Simulation summary

| Formula | Symmetry | Method | Remark | Energy of formation [eV/atom] |
|---|---|---|---|---|
| Fe7Ge4 | P-6m2, No. 187 | AM05 | doubtful: it includes the strain energy of another functional's geometry | -0.06 |